Computed values

Compound; Symmetry; System; Functional; Remark; Result
low-density a-InGaZnO₄ (ρ = 4.75 g/cm³); -; "In atom (with a share of the trapped electrons; neighbours O at 2.09, 2.11, 2.22 and 2.33 Å; nearest metal In at 2.86 Å; 2.14 Å from the defect) at an O vacancy (charge 0; the missing O was bonded to 3 In; nearest metals In at 1.9 Å, In at 2.1 Å, In at 2.4 Å, Ga at 3.3 Å and Ga at 3.6 Å)"; r2SCAN; "not checked against measurements; a learned potential made the glass; with the core hole its sign may differ"; "initial-state ΔBE(In 1s) vs. the In mean in the defect-free film 0.42 eV; In 1s binding energy shift in the initial-state approximation, relative to the same atom without the defect 0.61 eV"
In-Ga-Zn oxide (amorphous, 2:1:1 metal atomic ratio); -; "O atom (bonded to 2 In and 1 Ga; 2.87 Å from the defect) at interstitial H (charge +1; as a hydroxyl; nearest metals Ga at 2.3 Å, Zn at 2.5 Å, In at 2.7 Å, Ga at 2.7 Å and Zn at 2.8 Å)"; r2SCAN; "such values missed their lab check; a learned potential made the glass"; "¹⁷O QCC (C_Q) 5.34 MHz; quadrupole asymmetry parameter η 0.65"
gaseous BOCl; -; name: chlorooxoboron; ωB97M-V without VV10//ωB97X-D3(BJ); not checked against measurements; isotropic static electronic polarizability 4.35 Å³
InMe3 adsorbed on amorphous Si2N2O with 1.7 NH2, 3.4 OH and 3.4 NH per nm²; -; coverage 0.85 per nm², intact; r2SCAN+rVV10; "one small patch, and a learned potential made the glass; the surface is metastable, as it has a lower form"; "surface distortion energy 0.19 eV; distortion energy of the adsorbate, E_dist,ads 0.10 eV; interaction energy of adsorbate and substrate frozen in their adsorbed geometries -1.33 eV; change in nonlocal dispersion energy on adsorption -0.39 eV"
gaseous Al(N(CH3)2)2(CH3); -; 10 Pa in 100 Pa of N2; unimolecular rate theory on r2SCAN-D4//PBE0-D3(BJ); the same calculation in ωB97M-V missed its lab check on main-group rates; "log10 of the total first-order rate constant for one-step unimolecular decomposition, in s⁻¹, at 100 °C -9.5; log10 of the total first-order rate constant for one-step unimolecular decomposition, in s⁻¹, at 200 °C -4.8; log10 of the total first-order rate constant for one-step unimolecular decomposition, in s⁻¹, at 300 °C -1.6; log10 of the total first-order rate constant for one-step unimolecular decomposition, in s⁻¹, at 400 °C 0.6; temperature needed for one-step unimolecular decomposition at a total rate of 0.01 s⁻¹ 285 °C"
Al substituting for Ru at the Σ3 (111)[1-10] symmetric tilt grain boundary in CsCl-type RuAl; -; 3.24 solute atoms per nm²; LAK + Landauer transport; "the same calculation in r2SCAN missed its lab check on pure metals' clean boundaries; may not be converged"; "increase in resistance-area product over the clean boundary 0.91 fΩ m²; Sharvin-corrected specific resistance 2.43 fΩ m²; mean electron reflectivity 77.2 %; Landauer G/A 0.3170 ×10¹⁵ S/m²"
β-Si₃N₄(0001) functionalized with NH₂ at 6.0/nm² and NH at 6.0/nm²; -; "band of the rock of CH3 bonded to N (mixed with the rock of CH3 bonded to C; the lower in wavenumber of 2 such; 5 modes per cell) at the reacting site after the step N-H* + Hf(NEtMe)4 → N-Hf(NEtMe)3* + HNEtMe, 1.5 nm² cell"; PBEsol; "not checked against measurements; the product may have lower forms"; infrared intensity per cell for polarization perpendicular to the surface 2.9 km/mol
TaIrSi; Pnma; r2SCAN structure, axes b < a < c; HSE06; -; Sharvin conductance per unit area through the (111) plane 0.162 ×10¹⁵ S/m²
neutral Li atom interacting with a neutral Mg atom in vacuum; -; lowest electronic state found, spin-unrestricted; scalar-relativistic LDA; unlike r2SCAN's; "number of unpaired electrons (nα − nβ) at r = 0.1 Å 1; number of unpaired electrons (nα − nβ) at r = 0.125 Å 1; number of unpaired electrons (nα − nβ) at r = 0.15 Å 1"
amorphous SiO₂ film surface with an areal OH density of 4.1/nm²; -; reaction O-H* + CCTBA → O-Co2(CO)6(C6H10·H)* (CCTBA = dicobalt hexacarbonyl tert-butylacetylene), 1.45 nm² cell, gas at 10 Pa; transition-state theory on ωB97M-V//r2SCAN+rVV10; "r2SCAN+rVV10 missed its lab check on sticking probabilities; its electronic state is in doubt; one patch of a glass that a learned potential made; the adsorbed and transition states count from slightly different forms of the surface; the reference surface relaxed to a lower form; the slab has a lower form; with estimated vibrations"; log10 of the forward rate constant from the adsorbed state (s⁻¹) at 250 °C 0.7
2H-MoTe₂ (space group P63/mmc) with Ta replacing 3.12% of the Mo atoms (4.1×10²⁰ cm⁻³); -; bulk layered crystal, periodic array of neutral dopants, at the undoped r2SCAN+rVV10 lattice, no spin-orbit coupling; TASK on r2SCAN+rVV10 geometries; not checked against measurements; "energy of the conduction valley at K relative to the band edge (undoped host) 0.027 eV; change on doping in the energy of the conduction valley at K relative to the band edge 0.006 eV; depth of the valence valley at K below the valence band edge (undoped host) 0.038 eV; change on doping in the depth of the valence valley at K below the valence band edge -0.026 eV"
gaseous In(SiMe3)Cl2; -; name: dichloro(trimethylsilyl)indium; ωB97M-V//ωB97X-D3(BJ); -; "fraction of the vertically ionized orbital outside the occupied free-atom shells 4 %; root-mean-square orbital radius r_rms of the electron removed by vertical ionization 2.5 angstrom"